Simulation summary

## rhombohedral Bi3SbTe6 [R-3m], point defect B_i, ordered alloy
HSE06 results
d_min(B–Sb), q = +3: 2.27 Å
d_min(B–Te), q = +1: 2.31 Å